DD-r2SCANH run on silicon(IV) sulfide (SiS2) (P21/c) finished: calculated widest band gap in the vicinity of the Fermi level = 4.865 eV, calculated HOMO-LUMO energy gap ΔEHL = 4.865 eV
r2SCAN run on YRhPtSi2 (P4/nmm), neutral Pt-on-Y antisite, 40-atom cell finished: electronic density of states near the Fermi level (within about 0.4 eV) = 0.327 states/eV per atom
SevenNet-0 (machine-learned potential) run on Au2CuIn2Sn (P-4m2), Pb substituting for In (4-fold site), 1 in 8 finished: substitution energy = 0.4 eV
r2SCAN-L run on Sc6Rh5Ge (Immm), point defect Ge_Rh[0] (site 3 of 3), 24-atom cell, chemical potentials of the pure elements (remark: doubtful: it includes the strain energy of another functional's geometry) finished: formation energy E_f = 0.8 eV
r2SCAN run on CrGa2Sb2 (Ibam) finished: volume = 21 Å^3/atom
LDA run on Ta2V3Mo (R-3m), point defect Zr_V, 1/12 substitution (remark: doubtful: the average over energy may be far from the value at the Fermi level itself, and can even change the other way) finished: electronic density of states near the Fermi level (within about 0.4 eV) = 0.842 states/eV per atom
r2SCAN run on Mn2GeO4, (010) film, about 14 Å thick, with Zn for the outermost Mn finished: maximum local spin moment = 4.305 μB
PBEsol run on CuAs3O8 (C2/m), point defect Ni_Cu, 1/4 substitution (remark: doubtful: the moment doesn't fit the electron count, so bands are partly filled on this k-mesh) finished: M_tot per cell = 2.852 μB, maximum local spin moment = 1.497 μB
r2SCAN run on Mn3Fe6PdNi2 (P4mm) finished: electronic density of states near the Fermi level (within about 0.4 eV) = 0.637 states/eV per atom, degree of spin polarisation around EF = -52.35 %, maximum local spin moment = 3.666 μB
PBEsol run on rhombohedral perovskite LaCuO3, point defect Er_La, 1/8 substitution finished: electronic density of states near the Fermi level (within about 0.4 eV) = 0.356 states/eV per atom, degree of spin polarisation around EF = -24.15 %, M_tot per cell = 2.997 μB, maximum local spin moment = 2.813 μB
evGW0@r2SCAN run on AlB4N5 (I-4), neutral N vacancy (3-fold site), 30-atom cell finished: calculated widest band gap in the vicinity of the Fermi level = 2.123 eV, calculated HOMO-LUMO energy gap ΔEHL = 2.055 eV
HSE06+D3(BJ) run on Hf3Zr2S8Te2 (P-3m1), point defect S_Te[0], 45-atom cell, chemical potentials of the pure elements (remark: doubtful: it includes the strain energy of another functional's geometry) finished: formation energy E_f = -1.2 eV